DFT results

When the product complex of the gas-phase ligand exchange Ta(CH3)3Cl2 + BH3 → TaH(CH3)2Cl2 + BH2CH3 (singlet) is calculated with PBE0-D3(BJ)//ωB97X-D3(BJ) (remark: not checked against measurements), the H_rel (298 K, separated reactants as zero) is -166.5 kJ mol⁻¹.

We ran BEEF-vdW on rev-vdW-DF2 geometries on an ordered monolayer of the carboxylic acid C13H23F3O2 (R-COOH → RCOO* + ½ H2, R = 12,12,12-trifluorododecyl) on bare Mo(110) (3.58 molecules per nm², 1 per cell) (remark: not checked against measurements; a carboxylate has bent over, and binds through its carbon too) and found that its per-molecule reaction energy ΔE_r (from the uncoated surface and gaseous reactant, ΔE_r < 0 favorable) is -2.67 eV.

We ran ωB97X-D3(BJ) on gaseous IrCp (name: (cyclopentadienyl)iridium) and found that its Hirshfeld charge q(Ir) is 0.10 e, its Hirshfeld (stockholder) charge of coordinated cyclopentadienyl is -0.10 e, its Hirshfeld spin population on the Ir atom is 1.60 and its Hirshfeld α − β electron population of the cyclopentadienyl ligand is 0.40.

We ran rev-vdW-DF2 on SiH adsorbed on the Si-terminated (10-11) surface of hexagonal MoSi2 and found that its net charge of the adsorbed species by Bader analysis is -0.02 e, its Δφ on adsorption at 1.07 nm² per adsorbate is -0.12 eV and its highest harmonic wavenumber of the adsorbate is 2096 cm⁻¹.

We ran r²SCAN-D4//ωB97X-D3(BJ) on gaseous InMe(iBu) (name: isobutyl(methyl)indium) (remark: not checked against measurements) and found that its ionization energy without geometry relaxation is 6.54 eV, its AIE is 5.59 eV, its E(neutral) − E(anion) with both at the neutral equilibrium geometry is 0.67 eV, its adiabatic electron affinity is 1.26 eV and its vertical electron detachment energy of the anion is 1.44 eV.

When MoN(CO)(ads) on β-Mo2N(001) (Mo/N-term.) is calculated with rev-vdW-DF2 (remark: this method missed its lab check), the ΔE_form, energy zero set by solid Mo and CH4, H2O, NH3 and H2 gases is 2.07 eV.

When an ordered monolayer of the carboxylic acid C12H24O3 (R-COOH → RCOO* + H*, R = 11-hydroxyundecyl, H* on a surface anion) on clean (0001) facet of α-phase Al2O3 is calculated with rev-vdW-DF2 (remark: not checked against measurements; a small difference, which magnifies errors), the differential reaction energy per molecule from 2.56 to 3.41 molecules/nm² (negative = favorable) is -3.7 eV and the differential reaction energy per molecule from 3.41 to 5.11 molecules/nm² (negative = favorable) is -2.6 eV.

We ran DFT (LDA) on (Y, Al) co-substituted perovskite CaTiO3 (2 Y on Ca sites and 2 Al on Ti sites per 8 formula units) (single quasirandom supercell with P1 symmetry at zero stress, pseudocubic axes a, b, c from shortest to longest) (remark: not checked against measurements) and found that its cell length a is 3.732 Å, its lattice parameter b is 3.749 Å, its cell length c is 3.751 Å and its V/Z is 52.47 Å^3.

We ran LAK on r²SCAN geometries on the 24 In atoms in InGaZnO4 in a low-density amorphous state at 5.53 g/cm³ (defect-free, melt-quenched sample 3) (remark: such values missed their lab check, which had only other elements; a learned potential made the glass) and found that its overall mean magnitude of the ¹¹⁵In NMR quadrupolar coupling C_Q is 186 MHz, its average absolute nuclear quadrupole coupling constant (C_Q) of ¹¹⁵In for the 9 sites with 5-fold oxygen coordination is 214 MHz and its average absolute nuclear quadrupole coupling constant (C_Q) of ¹¹⁵In for the 13 sites with 6-fold oxygen coordination is 169 MHz.

We ran r²SCAN with spin–orbit coupling + Boltzmann transport with a constant relaxation time on ScIrGe in Pnma (r2SCAN-optimized geometry with lattice parameters b < a < c) (remark: the same calculation in r2SCAN missed its lab check on Hall coefficients for a constant mean free path; the mean Hall coefficient's sign depends on the scattering that is assumed) and found that its ordinary Hall effect (OHE) coefficient in a weak a-axis magnetic field at 295 K (negative for electrons) is 25.1 ×10⁻¹⁰ m³/C, its ordinary low-field Hall coefficient R_H for B ∥ b at 295 K (negative for electrons) is 6.50 ×10⁻¹⁰ m³/C, its ordinary part of the weak-field Hall coefficient at 295 K for H//c (R_H < 0 if electron-like) is -7.53 ×10⁻¹⁰ m³/C and its directionally averaged low-field Hall coefficient R_0 at T = 295 K is 8.01 ×10⁻¹⁰ m³/C.

We ran r²SCAN+rVV10 on one Ne atom in organosilicate glass (SiCOH) with CH3/Si = 1/3 (Si30C10O55H30 model) (at the bottleneck of one cell, in a ring of 11 Si and 11 O atoms, centered 1.74 Å from the nearest atom of the unperturbed glass, shortest contact Ne–H 2.16 Å) (remark: the glass is a bond-switching model) and found that its diffusion jump length λ is 4.8 Å, its largest shift in position of a glass atom from before to after the hop is 0.2 Å, its diffusion barrier of that individual hop from its less stable site, with coarser settings is 0.38 eV and its migration energy E_m for that individual jump from its deeper side, computed with coarser settings is 0.39 eV.

We ran DFT-HSE06 on Fe_i diffusion in monoclinic gallium oxide (path: the lowest for long-range travel along one line, charge +2) (remark: a rival form or path lies close; the supercell may bias an open shell's anisotropy; not checked against measurements) and found that its ΔP_min, lowest principal value of the transition-state elastic dipole tensor less the orientational average of the ground-state one (P > 0 for expansion) is -13.1 eV, its intermediate principal value of the saddle-point elastic dipole tensor relative to the orientation-averaged ground state (positive = expansive) is -8.9 eV and its highest principal value of the activation elastic dipole tensor (saddle point minus orientation-averaged ground state, positive for expansion) is 5.2 eV.